- amorphous InGaZnO4 of low density (5.53 g/cm³), H atom (of a hydroxyl; nearest O at 0.970 and 2.24 Å; its O has In at 2.26 Å (which has 6 O), In at 2.30 Å (6 O), In at 2.46 Å (6 O)) at interstitial H (charge -1; as a hydroxyl; nearest metals In at 2.5 Å, In at 2.7 Å, Zn at 2.7 Å, In at 2.7 Å and In at 2.9 Å): r2SCAN (remark: such values missed their lab check, which had only other elements; a learned potential made the glass; metals trap two of the electrons, and in HSE06 such forms are almost never as stable as charge +1; includes a lasting rearrangement of the glass) ²H C_Q 0.288 MHz, EFG asymmetry parameter η 0.06